Computed values

DFT-PBEsol gives SiGe<sub>2</sub>N<sub>4</sub> in P2<sub>1</sub>/m (+4.5% shear strain between [001] and [010]) an orientationally averaged effective hole mass (harmonic average) of 1.251 m₀, an E(ε) − E(0) of 5.339 meV atom⁻¹ and a tangential stress of 3.201 GPa.